Task: estimate the DFT (r2SCAN) result for the (110) surface plane of F₃Mg₃N (Pm3̄m) (a half layer of Mg₂F₂ termination above MgNF, from the bulk band edges).
Answer: conduction band minimum below the vacuum level -0.7 eV

Q: What does hybrid DFT (HSE06) give for the (110) surface of antiperovskite Ca3BiN (Pm-3m) (ending in half a plane of Ca over CaBiN, from the bulk band edges)?
A: The conduction band minimum below the vacuum level is 0.9 eV.